ordered Ga₀.₇₅Al₀.₂₅BN₂ in Pm, C substitutional on N (site 2 of 8), x_C = 6.25%
functional: r2SCAN+D3(BJ)
remark: doubtful: the moment doesn't fit the electron count, so bands are partly filled on this k-mesh
net spin magnetic moment per cell: 0.501 μ_B
largest local spin magnetic moment μ_spin: 0.185 μ_B

CuZnAg₄La₈Mg₂ in P2/m
functional: PET-OMAD-S (machine-learned potential)
heat of formation: -0.27 eV/atom